At the r2SCAN+rVV10 level, Fd-3m Ge(110) on P-43m Cu3TaTe4(100) shows an ideal work of separation (W_sep) of 0.674 J m-2, a minimum distance across the interface d_min of 2.46 Å and an interface dipole Δ of 0.703 eV.
At the r2SCAN+rVV10 level, P63/mmc Ru(10-10) on P63mc MgTe(10-10) (remark: this method failed a lab check: work of separation) shows an ideal work of separation (W_sep) of 1.82 J m-2.